{"compound": "trigonal MoSe₃TeW", "space_group": "No. 156", "system": "+2% equibiaxial strain in (0001)", "method": "PBE+D3(BJ)", "energy relative to the unstrained structure [meV/atom]": 9.977, "avg. in-plane stress (+ = tension) [GPa]": 3.858}